{"formula": "MnCo2Sn", "sg": "Fm-3m", "case": "Cr substituting for Sn, 1 in 8", "xc": "r2SCAN", "remark": "doubtful", "DOS near EF (about ±0.4 eV) [states/eV per atom]": 0.465, "spin polarization near EF [%]": 15.76, "total spin magnetic moment of the cell [Bohr magnetons]": 42.2, "highest spin magnetic moment among all atomic sites [Bohr magnetons]": 3.620}
{"formula": "MgHfNi2Bi2", "sg": "I-42d", "case": "(1 1 0)-oriented surface, 8.7 Å film", "xc": "PBEsol", "surface energy σ [J m⁻²]": 1.28}